- C2H4 adsorbed on an amorphous Si3N4 surface carrying 4.3 NH2 and 4.3 NH groups per nm², coverage 0.86 per nm², reacted: 1 of its C on 1 Si, 1 of its C on 1 N, inserted into a surface bond, and in the surface 1 Si-N bond opened: HSE06-D3//r²SCAN+rVV10 (remark: not checked against measurements; one small patch, and a learned potential made the glass; the surface is metastable, as it has a lower form; other products may be lower) reactive adsorption energy relative to the gas-phase molecule (negative = exothermic) -0.71 eV
- CHOH* fragmentation step giving CH* + OH* on an Rh(111) slab: RPBE//rev-vdW-DF2 forward barrier E_a,fwd, referenced to the adsorbed reactant 0.66 eV
- BN (F-43m), vacancy of N, charge 0, spin 1/2, about D2d symmetry, nucleus: N with 4 B at 1.56 Å, 3.89 Å from the atom with the most spin, mean of 8 alike: r²SCAN on HSE06 geometries ¹⁴N nuclear quadrupole coupling constant -0.02 MHz, site spin magnetisation (Voronoi-cell integration) 0.002 electrons
- H in bcc Mo (at the Σ7 (321)[-111] STGB), interstitial, 5.38 solute atoms/nm²: PBEsol + Landauer transport (remark: the same calculation in r2SCAN missed its lab check on pure metals' clean boundaries; may not be converged) additional specific resistance due to the solute 0.043 fΩ m², area-normalized resistance 0.782 fΩ m², mean electron reflection probability 49.1 %, Landauer conductance divided by cross-sectional area 0.6275 ×10¹⁵ S/m²
- hydroxylated rutile SnO2(110), with 4.7 terminal OH and 4.7 bridging OH per nm², Si atom (in C3H9Si; bonded to 3 C, and to O of the surface) of the adsorbed product of the step O-H* + SiMe3(NMe2) → O-SiMe3* + HNMe2, coverage 0.78 × 10¹⁴ cm⁻²: r²SCAN ΔSCF on r²SCAN+rVV10 geometries (remark: its lab check passed, but had no case like this; the product may have lower forms) binding energy E_b of the silicon 2p3/2 level with respect to the vacuum level of the surface without adsorbates (calibrated to one measured line) 105.49 eV
- He + Fe system (two neutral atoms in free space), best candidate found for the electronic ground state: scalar-relativistic r²SCAN splitting between the two lowest-energy electron configurations found (R = 1.5 Å) 0.06 eV, splitting between the two lowest-energy electron configurations found (R = 1.6 Å) 0.01 eV, splitting between the two lowest-energy electron configurations found (R = 1.8 Å) 0.06 eV, splitting between the two lowest-energy electron configurations found (R = 2 Å) 0.10 eV, splitting between the two lowest-energy electron configurations found (R = 2.2 Å) 0.11 eV, splitting between the two lowest-energy electron configurations found (R = 2.4 Å) 0.12 eV
- prereactive complex in the gas-phase abstraction reaction of H atoms with RhH(CO)4 forming Rh(CO)4 and H2, S = 1/2: ωB97M-V//ωB97X-D3(BJ) (remark: not checked against measurements) ΔH_298 with respect to the isolated reactants 0.7 kJ/mol
- amorphous SiO2 with 4.1×10¹⁴ F atoms/cm², reaction Si* + F* + SiH4(g) → SiH* + SiH3F(g) at a top Si atom (originally bonded to 3 O and 1 F), surface area of 1.45 nm² per cell: r²SCAN+rVV10 (remark: not checked against measurements; one patch of a glass that a learned potential made) energy of reaction for ligand uptake 0.30 eV
- asymmetric 48.2° grain boundary (5 -7 1)/(-1 -1 1) (Σ15) in fluorite AuAl2: PBEsol+SOC + Landauer transport (remark: the same calculation in r2SCAN missed its lab check on pure metals' clean boundaries) area-normalized resistance 1.56 fΩ m², average reflection probability R for electrons incident from the (5 -7 1) grain 50.4 %, average reflection probability R for electrons incident from the (-1 -1 1) grain 53.2 %, Landauer conductance divided by cross-sectional area 0.3313 ×10¹⁵ S/m²
- gas-phase reaction AsH3 + HF → AsH2F + H2: ωB97M-V//PBE0-D3(BJ) (remark: not checked against measurements; the barrier from the reactants' complex may be much higher) ΔH^‡ at 298 K for one step, referenced to isolated reactants 221.6 kJ/mol, one-step Gibbs free energy barrier at 298 K and 1 bar relative to the separated reactants 256 kJ/mol, one-step Gibbs free energy barrier at 500 K and 1 bar relative to the separated reactants 280 kJ/mol, one-step Gibbs free energy barrier at 700 K and 1 bar relative to the separated reactants 304 kJ/mol
- reaction C2H5Cl(g) + e⁻ → CH2Cl(g) + CH3⁻(g), parent molecule: chloroethane: B2GP-PLYP-D3(BJ)//ωB97X-D3(BJ) (remark: not checked against measurements) thermodynamic threshold (T = 0 K) 3.73 eV
- 3C-SiC (F-43m), Sr on C's site, charge +4: DFT-PBEsol (remark: from a small supercell, whose images affect the defect strongly; rough, as an atom is too loosely held to be harmonic) diagonal element of the isotropic on-site force-constant matrix of Sr 6.3 eV/Å²